Pb8S5Se3 in Cm by r2SCAN → lattice parameter a 18.66 Å, cell length b 4.278 Å, c lattice constant 14.20 Å, β (conventional cell) 128.5 deg
AgAl5 in P3m1 by r2SCAN → lattice parameter a 2.857 Å, c lattice constant 27.48 Å
pyrite-type ruthenium dioxide, Se_{Ru}, doped with 25% selenium by r2SCAN → lattice parameter a 4.962 Å, mean dopant–neighbour distance over the 6 closest atoms 2.145 Å, volume change per atom 7.787 %
In3Ga3As2Sb4 in Pmm2, Si_{Ga} (site 1 of 3), on 1 of 6 sublattice sites by r2SCAN → lattice parameter a 4.401 Å, cell length b 4.395 Å, c lattice constant 18.56 Å, mean dopant–neighbour distance over the 4 closest atoms 2.640 Å, volume change per atom 0.404 %
Bi2Si3O9 in P63/m, Ru substituting for Si, 1 in 6 by HSE06 → lattice parameter a 6.935 Å, c lattice constant 9.687 Å, mean dopant–neighbour distance over the 4 closest atoms 1.860 Å, volume change per atom 1.448 %
NaAg2BiBr6 in R3, Ca_{Na}, on 1 of 4 sublattice sites by r2SCAN → lattice parameter a 7.288 Å, c lattice constant 19.84 Å, mean dopant–neighbour distance over the 6 closest atoms 2.910 Å, volume change per atom 0.810 %
Zr2TiGa2 in P4/mbm by PBEsol → lattice parameter a 7.007 Å, c lattice constant 3.745 Å, mass per unit volume 6.678 g/cm3, mean nearest-neighbor separation 2.643 Å, smallest interatomic separation 2.516 Å
Ag2GaBS4 in I-4 by HSE06 → lattice parameter a 5.617 Å, c lattice constant 9.577 Å, mass per unit volume 4.666 g/cm3, mean nearest-neighbor separation 2.139 Å, smallest interatomic separation 1.936 Å